r²SCAN predicts that Ag2 Rh1 Sc3 [Cmmm] has a small-sphere absorption in water over the 400–700 nm range of 25 μm²/μm³ and a small-sphere absorption in water over the 700–1350 nm range of 8.3 μm²/μm³.

r²SCAN gives Al2 Ba1 Cu1 [Cmcm] a small-sphere absorption in water over the 400–700 nm range of 17 μm²/μm³ and a small-sphere absorption in water over the 700–1350 nm range of 7.9 μm²/μm³.

r²SCAN predicts that Co1 In1 Ir1 Ti1 [F-43m] has a small-sphere absorption in water over the 400–700 nm range of 7.8 μm²/μm³ and a small-sphere absorption in water over the 700–1350 nm range of 3.9 μm²/μm³.

r²SCAN predicts that Co1 Fe6 Rh1 [Cmmm] has a small-sphere absorption in water over the 400–700 nm range of 13 μm²/μm³ and a small-sphere absorption in water over the 700–1350 nm range of 5.5 μm²/μm³.

r²SCAN predicts that Ac1 Cu2 Ni3 [P6/mmm] has a small-sphere absorption in water over the 400–700 nm range of 15 μm²/μm³ and a small-sphere absorption in water over the 700–1350 nm range of 4.1 μm²/μm³.

r²SCAN gives Ni3Al5 [C2/c] a small-sphere absorption in water over the 400–700 nm range of 13 μm²/μm³ and a small-sphere absorption in water over the 700–1350 nm range of 4.3 μm²/μm³.

r²SCAN predicts that Ag1 C1 La2 Mn1 [P4/mmm] has a small-sphere absorption in water over the 400–700 nm range of 21 μm²/μm³ and a small-sphere absorption in water over the 700–1350 nm range of 8.4 μm²/μm³.

r²SCAN gives Ag3 Mg4 Pd2 [P-3m1] a small-sphere absorption in water over the 400–700 nm range of 34 μm²/μm³ and a small-sphere absorption in water over the 700–1350 nm range of 0.99 μm²/μm³.

r²SCAN gives Au1 Pt2 Sr2 [Immm] a small-sphere absorption in water over the 400–700 nm range of 18 μm²/μm³ and a small-sphere absorption in water over the 700–1350 nm range of 8.1 μm²/μm³.

r²SCAN gives Ga2 N1 Nb4 [Pbam] a small-sphere absorption in water over the 400–700 nm range of 11 μm²/μm³ and a small-sphere absorption in water over the 700–1350 nm range of 4.4 μm²/μm³.

r²SCAN gives S1 Sb1 Sc2 [R3m] a small-sphere absorption in water over the 400–700 nm range of 17 μm²/μm³ and a small-sphere absorption in water over the 700–1350 nm range of 4.9 μm²/μm³.

r²SCAN gives Ag2 Au9 Zn4 [P-3m1] a small-sphere absorption in water over the 400–700 nm range of 27 μm²/μm³ and a small-sphere absorption in water over the 700–1350 nm range of 1.9 μm²/μm³.

r²SCAN gives ScCo4In [F-43m] a small-sphere absorption in water over the 400–700 nm range of 15 μm²/μm³ and a small-sphere absorption in water over the 700–1350 nm range of 5.4 μm²/μm³.

r²SCAN predicts that Cr1 Mo4 W4 [Fmmm] has a small-sphere absorption in water over the 400–700 nm range of 9.9 μm²/μm³ and a small-sphere absorption in water over the 700–1350 nm range of 4.6 μm²/μm³.

r²SCAN predicts that In1 O1 Ti1 Zr2 [P4/mmm] has a small-sphere absorption in water over the 400–700 nm range of 15 μm²/μm³ and a small-sphere absorption in water over the 700–1350 nm range of 4.8 μm²/μm³.

r²SCAN gives Ga9 Ru5 Sr2 [I4/mmm] a small-sphere absorption in water over the 400–700 nm range of 14 μm²/μm³ and a small-sphere absorption in water over the 700–1350 nm range of 4.2 μm²/μm³.

r²SCAN gives D019 WIr3 [P63/mmc] a small-sphere absorption in water over the 400–700 nm range of 6.2 μm²/μm³ and a small-sphere absorption in water over the 700–1350 nm range of 3.6 μm²/μm³.

r²SCAN gives Ga2 Hf6 Rh1 [P-62m] a small-sphere absorption in water over the 400–700 nm range of 13 μm²/μm³ and a small-sphere absorption in water over the 700–1350 nm range of 5.8 μm²/μm³.

r²SCAN predicts that Au7 Ga3 Sn1 [C2/m] has a small-sphere absorption in water over the 400–700 nm range of 12 μm²/μm³ and a small-sphere absorption in water over the 700–1350 nm range of 3.7 μm²/μm³.

r²SCAN gives Al1 Pd8 Pt2 [C2/m] a small-sphere absorption in water over the 400–700 nm range of 15 μm²/μm³ and a small-sphere absorption in water over the 700–1350 nm range of 2.8 μm²/μm³.

r²SCAN predicts that Er1 Ga6 [P4/nbm] has a small-sphere absorption in water over the 400–700 nm range of 7.4 μm²/μm³ and a small-sphere absorption in water over the 700–1350 nm range of 2.5 μm²/μm³.

r²SCAN+rVV10 predicts that Ba2 Ge1 Ni2 [R-3m] has a small-sphere absorption in water over the 400–700 nm range of 25 μm²/μm³ and a small-sphere absorption in water over the 700–1350 nm range of 8.4 μm²/μm³.

r²SCAN predicts that Ca2 Ga1 In3 Pt2 [Cm] has a small-sphere absorption in water over the 400–700 nm range of 18 μm²/μm³ and a small-sphere absorption in water over the 700–1350 nm range of 6.1 μm²/μm³.

r²SCAN gives La1 Mg2 Ru1 [Cmcm] a small-sphere absorption in water over the 400–700 nm range of 22 μm²/μm³ and a small-sphere absorption in water over the 700–1350 nm range of 5.8 μm²/μm³.